Simulation summary

A neutral Ti vacancy (site 1 of 2) in HfZr2Ti2N5 (I4mm) (50-atom cell, from the pure elements) was studied in DFT-PBEsol (remark: doubtful), where its formation enthalpy equals 2.61 eV. A neutral vacancy on the scandium sublattice in intermetallic ScNi4Au (F-43m) (24-atom supercell, elemental reference states) was studied in r²SCAN+rVV10, where its formation enthalpy equals 5.39 eV. Within SevenNet-0 (machine-learned potential), a neutral vacancy on the scandium sublattice (site 1 of 2) in La3ScO6 (lanthanum scandium oxide) (R-3) (40-atom supercell, elemental reference states) is found to have a formation enthalpy of 12.45 eV. A neutral vacancy on the hafnium sublattice in ordered Hf0.5Zr0.5Cr2 (F-43m) (24-atom supercell, elemental reference states) was studied in DFT-PBEsol, where its formation enthalpy equals 5.40 eV.